Q: What does PW91 give for SnGeSi8C10 [C222] (remark: doubtful: it includes the strain energy of another functional's geometry)?
A: The ΔH_f is -0.05 eV/atom.